First-principles data

Compound; Space group; Theory; Shear modulus μ [GPa]; Young's modulus of elasticity [GPa]
CuNiS2; Cmc21; r2SCAN+rVV10; 19; 53
RhZn₈Si₇Sb₁₆; No. 82; GGA-PBEsol; 23; 62
BaCuTe₂; No. 14; r²SCAN; 14; 36
CaAl₂S₄; No. 70; r²SCAN; 27; 68
Ba₃Ga₃N₅; No. 15; GGA-PBEsol; 31; 82
Cd8Zn23AuTe32; P-42m; r2SCAN+rVV10; 17; 47
W₃Be₂B₂; No. 71; r²SCAN; 226; 542
Li₂Ta₃N₅; No. 12; r²SCAN; 174; 424